[r²SCAN-D4/SMD//B3LYP-D4 with no outer waters and a literature proton hydration energy] aqueous half-reaction [Cu(NH3)4(H2O)2]²⁺ + e⁻ ⇌ [Cu(NH3)4]⁺ + 2 H2O (remark: the same calculation in ωB97M-V/SMD missed its lab check; the method's mean absolute error on like measurements is 0.26 V): standard electrode potential vs SHE = -0.26 V
[rev-vdW-DF2] CH3NC on Rh(111): minimum adsorbate–surface C–Rh distance = 2.04 Å, longest C-N bond length in the adsorbate = 1.44 Å, intramolecular C–H bond length of the adsorbed species = 1.10 Å
[ωB97M-V//PBE0-D3(BJ)] the gas-phase reaction Rh(dmap)3 + H2 → RhH(dmap)2 + Hdmap, dmap: 1-dimethylamino-2-propoxo (remark: not checked against measurements): enthalpy change of the reaction at 298 K = -16.0 kJ/mol, ΔG (298 K, 1 bar) = -53 kJ/mol, ΔG (500 K, 1 bar) = -76 kJ/mol, ΔG (700 K, 1 bar) = -98 kJ/mol
[RPBE] Ni (Fm-3m), substitutional Zn (remark: this method missed its lab check): diagonal component of the isotropic elastic dipole tensor, P11 = P22 = P33 (positive for lattice expansion) = 2.5 eV
[LAK on r²SCAN geometries] amorphous InGaZnO4, Zn atom (bonded to 4 O at 1.89 to 2.08 Å), defect-free, quenched sample 8 (remark: such values missed their lab check; a learned potential made the glass): ⁶⁷Zn C_Q = 21.7 MHz
[optB88-vdW//rev-vdW-DF2] MoI4 adsorbed on Si-terminated hexagonal MoSi2(10-11) (remark: the same calculation in rev-vdW-DF2 missed its lab check on binding energies; the surface itself rearranges): Gibbs free energy change on adsorption (harmonic) at 200 °C and 10 Pa = -1.88 eV, Gibbs free energy change on adsorption (harmonic) at 300 °C and 10 Pa = -1.57 eV, Gibbs free energy change on adsorption (harmonic) at 400 °C and 10 Pa = -1.27 eV
[r2SCAN meta-GGA] indium gallium oxide (amorphous, 1 In per 1 Ga), O atom (bonded to 2 In and 1 Ga; 3.76 Å from the defect) at an O vacancy (charge +2; the missing O was bonded to 2 In and 1 Ga; nearest metals In at 2.2 Å, In at 2.4 Å, Ga at 2.8 Å, Ga at 3.1 Å and Ga at 3.4 Å) (remark: not checked against measurements; a learned potential made the glass; includes a lasting rearrangement of the glass; without the cell's charged background, about 0.2 eV higher per unit of positive charge; with the core hole its sign may differ): initial-state O 1s core-level shift (CLS) from the mean O binding energy in the defect-free film = 0.36 eV, change in the atom's initial-state O 1s binding energy on introducing the defect = 0.10 eV
[r2SCAN meta-GGA] zinc-blende Si0.5Ge0.5, Li_i diffusion, an ordered alloy, path: the lowest for long-range travel, charge +1 (remark: not checked against measurements): diffusion energy barrier = 0.57 eV
[rev-vdW-DF2//r²SCAN+rVV10] Ru(0001), with a quarter layer of O in hcp hollows (2×2), reaction aniline → C6H6N* + H* (by C-H scission, on the surface's metal atoms), 1.01 nm² cell (remark: not checked against measurements): annealed-surface reaction energy, separated reactants to adsorbed products = -1.02 eV
[RPBE//rev-vdW-DF2] Si* + TaCl5* → SiCl* + TaCl4* on Si-terminated TaSi2(10-12) (remark: this method puts whole depositions too far uphill): reaction energy at infinite separation of the adsorbed species = -0.43 eV
[PBE0-D3(BJ)] gaseous GeMe3(OtBu): dipole moment = 1.26 D, E(HOMO) = -7.15 eV, calculated energy difference between the LUMO and the HOMO = 6.85 eV, ZPE correction to the electronic energy = 619.5 kJ/mol, S⦵(298 K) = 490 J/(mol K), strongest infrared absorption peak, harmonic wavenumber = 838 1/cm
[HSE06//r²SCAN+rVV10] rearranged form of bare monoclinic HfO2(001), after adsorbing 2.8 HBr per nm², reaction HBr(g) → HBr(surface, split or whole), 1.05 nm² cell (remark: not checked against measurements): average ΔE of reaction over the coverage range from zero to the present coverage = -1.77 eV, mean energy change of the reaction on going from 0.9 nm⁻² to this coverage = -1.40 eV
[optB88-vdW on rev-vdW-DF2 geometries] uncoated TiN(100) substrate, ordered monolayer of the phosphonic acid C4H11O3P (R-PO(OH)2 → RPO3* + H2, R = butyl), 4.48 molecules/nm², 2 per cell (remark: this kind of calculation missed its lab check; such changes were mostly too negative; noisy by about 0.05 eV): work function difference (coated minus uncoated) = 1.84 eV
[r²SCAN+rVV10] Ti_3/hydroxylated α-Al2O3(0001) with 15.3 μ-OH per nm², most stable structure found, including reactions with the surface (remark: it reacts with the surface, and a lower structure may well be missing): r_min(Ti-Ti) within the cluster = 2.41 Å, d_min to surface H = 1.92 Å, qB(cluster) = 4.13 e, sum of the Hirshfeld spin moments of the cluster atoms = 3.4 μB, adhesion energy from a single-point free-cluster reference at the supported geometry (positive if bound) = 10.81 eV
[ωB97M-V/C-PCM//B3LYP-D4] the aqueous cleavage of the Si-O bond of Si(OH)3-OHf(OH)3 (a cluster model of a silicate of Hf) by water (helped by H3PO4), 3 further explicit waters, etchant at 1 mol/L, associative path (remark: this method missed its lab check; in ωB97M-V/SMD it lies below a neighboring minimum, so is no barrier from that side; includes the metal's uptake of water; the metal may hold too few waters; forms with a further bridge, which can be much lower, were left out): G(TS3, Si-O breaking) − ΣG(isolated reactants) at 25 °C = -11.9 kJ/mol
[optB88-vdW//rev-vdW-DF2] MoO2I2* → MoO2I* + I* on Mo(110) precovered with 8.9 C/nm², cell cross-section 1.12 nm^2 (remark: this method puts whole depositions too far uphill; the surface itself rearranges; the layer rearranges into a higher form than its reference, and a lower one may exist; it may split as it lands; the layer has a lower arrangement that the search missed; may include a further rebuilding of the surface; the products may have a lower form, or attract): reaction energy at infinite separation of the adsorbed species = 0.14 eV
[PBEsol + a Boltzmann size-effect model] SrPt3Al2 (P6/mmm), orientation-averaged, single crystal, diffuse surface scattering (p = 0) (remark: not checked against measurements; its bulk resistivity comes from a calculation that missed its lab check; the lattice has imaginary phonons at 295 K in one or more functionals): 295 K resistivity of a square nanowire, 5 nm × 5 nm cross-section = 76.5 uOhm cm, 295 K resistivity of a square nanowire, 10 nm × 10 nm cross-section = 47.9 uOhm cm, 295 K resistivity of a square nanowire, 20 nm × 20 nm cross-section = 33.3 uOhm cm, 295 K resistivity of a square nanowire, 50 nm × 50 nm cross-section = 24.6 uOhm cm
[TASK on r²SCAN geometries] C-substituted InAs (F-43m, 1.56% C occupancy on the As site, 2.8×10²⁰ cm⁻³), periodic doping, neutral charge state, lattice vectors held at pristine r2SCAN+rVV10 values, SOC off (remark: not checked against measurements): VBM position above EF in the charged, jellium-compensated undoped cell with the same hole count = 0.119 eV
[r²SCAN-D4/SMD//B3LYP-D4 with no outer waters] aqueous-phase ligand substitution [Zn(H2O)6]²⁺ + C4H5NO4²⁻ → [Zn(C4H5NO4)(H2O)3] + 3 H2O, ligand, in any protonation state: iminodiacetate (remark: the same calculation in ωB97M-V/SMD missed its lab check; the method's mean absolute error on like measurements is 8.8 log units): log₁₀ K_bind (25 °C) = 19.4
[B3LYP-D4/C-PCM] first transition state in the wet etching of SiO2 by F⁻(aq), modeled as Si-O bond breaking in the Si(OH)F2-OSiH3 cluster, 1 further explicit water, etchant at 1 mol/L, associative path; at this point: Si-F forms: d(Si–O) for the bond to the leaving group = 1.607 Å, absolute value of the imaginary frequency = 122 1/cm, internuclear distance of the nascent Si–F bond = 2.542 Å, angle of the bond being formed to the leaving-group bond = 79 deg
[r2SCAN meta-GGA] Ge-doped ZnO (P63mc, 6.25% of Zn sites substituted, 2.6×10²¹ cm⁻³), periodic charge-neutral doping, pristine r2SCAN lattice constants, SOC not included (remark: not checked against measurements): host-core-aligned shift of the valence band maximum (VBM) with doping = 0.144 eV, Bloch character retained by the valence band edge = 63 %, atom-projected weight of Ge at the valence band edge EV = 0.0 %
[ωB97M-V//ωB97X-D3(BJ)] gas-phase electron-impact dissociative ionization IrCl3(NH2) + e⁻ → Cl⁺ + IrCl2(NH2) + 2e⁻ (remark: not checked against measurements): minimum energy thermochemically required for the reaction at 0 K = 15.32 eV
[PBE0-D3(BJ)//ωB97X-D3(BJ)] gas-phase ion-pair formation e⁻ + Mg(NH2)(NEt2) → Mg(NEt2)⁺ (rearranged) + NH2⁻ + e⁻ (remark: not checked against measurements): minimum energy thermochemically required for the reaction at 0 K = 9.52 eV
[rev-vdW-DF2] an adlayer of CH3 on Ir(211), 1.09 nm² cell (remark: the surface itself rearranges; at best metastable in rev-vdW-DF2; a forced packing, past saturation): electron work function at a surface coverage of 13.7 nm⁻² = 4.57 eV, average Bader charge per adsorbate at a coverage of 13.7 nm⁻² = -0.15 e